Calculated properties

[DFT (r2SCAN)] Ga₇AuLa₂ (space group No. 115), neutral La self-interstitial, 30-atom cell: density of states within about 0.4 eV of the Fermi level = 0.338 states/eV per atom
[r2SCAN+rVV10] InPd₃Hf₂ (space group No. 164): density of states within about 0.4 eV of the Fermi level = 0.568 states/eV per atom
[DFT (r2SCAN)] Al₅Ag₂Sr (space group No. 71), neutral missing Sr atom, 32-atom cell: density of states within about 0.4 eV of the Fermi level = 0.281 states/eV per atom
[DFT (r2SCAN)] GaFe₂B₂ (space group No. 65): density of states within about 0.4 eV of the Fermi level = 0.260 states/eV per atom, spin polarisation near the Fermi level = -5.15 %, largest spin moment on one atom = 1.614 μB
[BLYP] Nb2Mo4IrRh (space group Pm): density of states within about 0.4 eV of the Fermi level = 1.102 states/eV per atom
[DFT (PBEsol)] MnCo2Sn (space group Fm-3m): density of states within about 0.4 eV of the Fermi level = 0.443 states/eV per atom, spin polarisation near the Fermi level = 48.23 %, largest spin moment on one atom = 3.132 μB, magnetocrystalline anisotropy (positive for an easy axis) = 0.000 meV/atom, magnetocrystalline anisotropy per volume (positive for an easy axis) = 0.000 MJ/m³, orbital moment of the most magnetic element = 0.019 μB [experiment: ordered moment 3.6 μB (L2_1, for Mn)]
[DFT (r2SCAN)] Ti₂Si (space group No. 140): density of states within about 0.4 eV of the Fermi level = 0.557 states/eV per atom
[hybrid DFT (HSE06)] VNbGe₂Sb₂ (space group No. 99): density of states within about 0.4 eV of the Fermi level = 0.191 states/eV per atom
[DFT (PBEsol)] Cu₃Pt (space group No. 221), Rh-on-Pt substitution, 1 in 8: density of states within about 0.4 eV of the Fermi level = 0.572 states/eV per atom
[BLYP] Cu3Au-type SnNi₃, W-on-Sn substitution, 1 in 8: density of states within about 0.4 eV of the Fermi level = 0.563 states/eV per atom
[DFT (PBEsol)] NiRuCaSi₂ (space group No. 119), Na-on-Ca substitution, 1 in 5: density of states within about 0.4 eV of the Fermi level = 0.430 states/eV per atom
[r2SCAN+SOC] CuPt₃La₄ (space group No. 25): density of states within about 0.4 eV of the Fermi level = 0.753 states/eV per atom
[TASK] rock-salt InAs (space group Fm-3m): density of states within about 0.4 eV of the Fermi level = 0.464 states/eV per atom
[DFT (PBEsol)] InSc₃S (space group No. 166): density of states within about 0.4 eV of the Fermi level = 0.592 states/eV per atom
[mTASK] Zn₃PdRh₂ (space group No. 123): density of states within about 0.4 eV of the Fermi level = 0.418 states/eV per atom
[DFT (LDA)] WHfSi (space group No. 62), Ge-on-Si substitution, 1 in 8: density of states within about 0.4 eV of the Fermi level = 0.404 states/eV per atom
[r2SCAN+rVV10] Ni₂Pt₄GeSi₂ (space group No. 6), As-on-Si substitution (site 2 of 2), 1 in 8: density of states within about 0.4 eV of the Fermi level = 0.216 states/eV per atom
[v2-sregTM] Ru₁₆IrCo (space group No. 12): density of states within about 0.4 eV of the Fermi level = 1.089 states/eV per atom
[r2SCAN+D3(BJ)] PtMo₅Nb₆ (space group No. 71): density of states within about 0.4 eV of the Fermi level = 0.551 states/eV per atom
[HSEsol] Sn₂Ge₃ (space group No. 80): density of states within about 0.4 eV of the Fermi level = 0.028 states/eV per atom
[DFT (r2SCAN)] Co₄Ba₃Ge₄ (space group No. 217), neutral Co self-interstitial, 33-atom cell (remark: doubtful: a missing or small moment may come from starting with too little spin, or none): density of states within about 0.4 eV of the Fermi level = 0.751 states/eV per atom
[DFT (PBEsol)] Sn₃RhCa₃ (space group No. 12): density of states within about 0.4 eV of the Fermi level = 0.463 states/eV per atom, shear modulus (Hill average) = 25.49 GPa, Young's modulus (Hill average) = 65.94 GPa, Poisson's ratio (Hill average) = 0.294, longitudinal speed of sound in a polycrystal = 4.064 km/s, transverse speed of sound in a polycrystal = 2.197 km/s
[SCAN] SnBaS₃ (space group No. 221): density of states within about 0.4 eV of the Fermi level = 0.401 states/eV per atom
[DFT (r2SCAN)] GaCuMg₄ (space group No. 97), Cd-on-Mg substitution, 1 in 16: density of states within about 0.4 eV of the Fermi level = 0.350 states/eV per atom
[hybrid DFT (HSE06)] Al₂AgNi (space group No. 123), neutral antisite Ni on the Al sublattice, 32-atom cell: density of states within about 0.4 eV of the Fermi level = 0.249 states/eV per atom
[DFT (PBEsol)] Al₃Cu₂Co₂ (space group No. 107), neutral antisite Cu on the Al sublattice (next to 5 Al, 5 Co and 4 Cu), 35-atom cell: density of states within about 0.4 eV of the Fermi level = 0.523 states/eV per atom, net spin moment of the cell = 0.000 μB, largest spin moment on one atom = 0.000 μB
[DFT (r2SCAN)] Sn₂Au₄Sb (space group No. 11): density of states within about 0.4 eV of the Fermi level = 0.399 states/eV per atom
[DFT (PBEsol)] Ni5Al2Ge (space group C2/m), Si substituting for Al, 1 in 8 (remark: doubtful: the average over energy may be far from the value at the Fermi level itself, and can even change the other way): density of states within about 0.4 eV of the Fermi level = 0.548 states/eV per atom
[r2SCAN+SOC] Ta2GaC MAX phase (space group P63/mmc), Lu substituting for Ta, 1 in 16: density of states within about 0.4 eV of the Fermi level = 0.324 states/eV per atom
[hybrid DFT (HSE06)] Ni5Si3 (space group P63/mcm), V substituting for Ni (8-fold site), 1 in 20: density of states within about 0.4 eV of the Fermi level = 0.226 states/eV per atom
[hybrid DFT (HSE06)] Zr4Ru7Ge6 (space group Im-3m), neutral Ru-on-Ge antisite, 34-atom cell: density of states within about 0.4 eV of the Fermi level = 0.219 states/eV per atom
[DFT (r2SCAN)] HfZrTiNi4As2P2 (space group Pm) (remark: doubtful: the average over energy may be far from the value at the Fermi level itself, and can even change the other way): density of states within about 0.4 eV of the Fermi level = 0.347 states/eV per atom